{"formula": "oxygen vacancy (V_O) close to the interface between amorphous Al2O3 and amorphous SiO2", "case": "within a-SiO2, 5.9 Å beyond interface 1, first shell of 2 Si", "xc": "HSE06", "remark": "one site in one model; one charge is only metastable; not converged with the cell's size; this method missed its lab check", "vertical transition level relative to the a-Al2O3 valence band maximum, q = -1 → 0 [eV]": 4.06, "E(q = 0, geometry of q = -1) − E(q = 0, relaxed geometry) [eV]": 1.46, "ΔQ between the relaxed geometries of charge states 0 and -1 [amu^½ Å]": 5.0}